{"formula": "clean tantalum (110) surface", "case": "inhibitor layer of butanethiol (bound by BuSH → C4H9S* + ½ H2), 1.23 nm² surface unit cell", "xc": "rev-vdW-DF2//r2SCAN+rVV10", "remark": "r2SCAN+rVV10 missed its lab check on layers' densities and losses", "saturation coverage (until sites run out or further molecules gain over 2.0 eV less than the first) [molecules per nm²]": 6.5}
{"formula": "bare Ru(0001)", "case": "reaction CCTBA → C12H9Co2O6* + H* (by C-H scission; CCTBA = dicobalt hexacarbonyl tert-butylacetylene) at a full inhibitor layer of aniline (bound by aniline → C6H6N* + ½ H2; 1.9 per nm²), 1.57 nm² cell", "xc": "optB88-vdW//r2SCAN+rVV10", "remark": "not checked against measurements; other bonds change too; the inhibitors move aside, over an unknown barrier", "reaction energy (from the separated reactants to the adsorbed products) [eV]": -4.13}
{"formula": "amorphous MoO3 with 4.1 OH per nm² (a model of molybdenum's native oxide)", "case": "reaction O-H* + Ru(EtCp)(NC4H4) → O-Ru(EtCp)* + pyrrole (Ru(EtCp)(NC4H4) = (ethylcyclopentadienyl)(pyrrolyl)ruthenium), 1.46 nm² cell, gas at 10 Pa", "xc": "transition-state theory on HSE06-D3(BJ)//r2SCAN+rVV10", "remark": "r2SCAN+rVV10 missed its lab check on sticking probabilities; an upper limit; from a constrained structure, not a true saddle; one patch of a glass that a learned potential made; with estimated vibrations", "log10 of the rate constant of the reaction from the adsorbed state in s⁻¹ (250 °C)": 2.8, "log10 of the reaction probability per collision (250 °C)": -3.5}
{"formula": "dimerized Ge(100)-(2×1) surface saturated with one H atom per dimer atom", "case": "reaction Ge-H* + Hf(NMe2)4 → Ge-NMe2* + HfH(NMe2)3 (Hf(NMe2)4 = tetrakis(dimethylamido)hafnium), 1.28 nm² slab cell, gas phase at 10 Pa", "xc": "transition-state theory on HSE06-D3(BJ)//r2SCAN+rVV10", "remark": "r2SCAN+rVV10 missed its lab check on sticking probabilities; a lower path may exist; with estimated vibrations", "log10 of the net rate per site in s⁻¹, ignoring competing reactions (150 °C)": -6.4, "log10 of the net rate per site in s⁻¹, ignoring competing reactions (250 °C)": -5.2, "log10 of the net rate per site in s⁻¹, ignoring competing reactions (350 °C)": -4.6, "log10 of the net rate per site in s⁻¹, ignoring competing reactions (450 °C)": -4.2}